DFT results

* WMoSi2 (P4mm), (110) surface, 11.2 Å film: HSEsol work function Φ 4.65 eV
* MgLaNi2P2 (P-3m1), (11-20) surface, 5.9 Å film: HSE06 work function Φ 3.66 eV
* La4YGa5 (P4/mmm), (101) surface, 14.4 Å film: PBEsol work function Φ 3.35 eV
* monoclinic Mo₃Nb₂ (100) surface (#12), 6.5 Å thick film: r2SCAN work function Φ 3.45 eV
* orthorhombic GePt₂Sn (100) surface (#59), 6.0 Å thick film: PBEsol work function Φ 4.68 eV
* HfPt3Pd4 (Immm), (010) surface, 4.0 Å film: r2SCAN work function Φ 4.90 eV
* orthorhombic AuSr₂ (001) surface (#58), 4.5 Å thick film: r2SCAN work function Φ 2.78 eV
* monoclinic Al₅TaTi₄ (110) surface (#10), 7.7 Å thick film: v2-sregTM work function Φ 3.92 eV
* tetragonal HfSi₃Ta₄ (101) surface (#140), 9.0 Å thick film: optB88-vdW work function Φ 3.98 eV
* MgPd2Ga (Fm-3m), (110) surface, 8.7 Å film: r2SCAN work function Φ 4.50 eV
* orthorhombic Cu₅Pd₆V (010) surface (#65), 11.7 Å thick film: r2SCAN+SOC work function Φ 4.64 eV
* tetragonal Co₃Zn (110) surface (#123), 5.3 Å thick film: r2SCAN work function Φ 4.39 eV